| Compound | System | Theory | Remark | Result |
|---|---|---|---|---|
| gas-phase reaction Ga(NCO)3 → Ga(NCO)2 + NCO | - | ωB97M(2)//PBE0-D3(BJ) | not checked against measurements | BDE_298 416.6 kJ mol⁻¹ |
| O on S's site in free-standing monolayer GeS (puckered) | - | HSE06 | such sites, shapes and spins missed their lab check | net spin magnetic moment (q = -1) 1 Bohr magnetons; nearest-neighbour O–Ge distance in charge state -1 1.79 Å; Bader charge on O (q = -1) -1.32 e; net spin magnetic moment (q = -2) 0.0 Bohr magnetons; nearest-neighbour O–Ge distance in charge state -2 1.81 Å; Bader charge on O (q = -2) -1.31 e |
| non-crystalline SiCN hydrogenated to 21 at.% H (cell formula Si<sub>46</sub>N<sub>32</sub>C<sub>26</sub>H<sub>28</sub>) | reaction Si-C + NH3 → Si-NH2 + H-C of one molecule with one Si-C bond, at a typical Si–C linkage of 1.9 Å, target Si bonded to 2 N and 2 C, leaving C to 2 H and 2 Si, with Si–C–X angles of 107°, 110° and 112° | r2SCAN+rVV10 | this method missed its lab check on reaction energies; the glass is a bond-switching model; this glass's gap and easiest reactions may be those of defects | E(product) − E(empty glass) − E(free molecule) 0.43 eV |
| unsupported (001) nanosheet comprising 4 cationic layers of t-ZrO<sub>2</sub> (P42/nmc) | planes indexed in a 3.6 Å × 3.6 Å × 5.2 Å cell, no surface passivation, after in-plane cell relaxation, using pre-relaxation areas | one-shot HSE06 on r2SCAN+rVV10 orbitals and geometries | not checked against measurements; the film left that phase as it relaxed, and what it became depends on the search; the k-mesh can miss a band edge | IP (average of both sides) 9.18 eV; electron affinity averaged over both surfaces 3.39 eV; calculated VBM–CBM gap (counting any surface states) 5.79 eV |